First-principles data

With r²SCAN, we obtain for PbGe9Si2 in P3m1 a theoretical density of 5.377 g cm⁻³, an avg. NN distance rNN of 2.459 angstrom, a lattice parameter along the a axis of 4.026 angstrom, a lattice parameter c of 20.18 angstrom and an average Pb-site bond length (4 nearest neighbors) of 2.654 angstrom.
With r²SCAN, we obtain for HfV2TaC4 in Pmm2 a theoretical density of 10.16 g cm⁻³, an avg. NN distance rNN of 2.132 angstrom, a lattice parameter along the a axis of 3.082 angstrom, a cell parameter along the b axis of 4.380 angstrom, a lattice parameter c of 6.168 angstrom and an average Hf-site bond length (6 nearest neighbors) of 2.227 angstrom.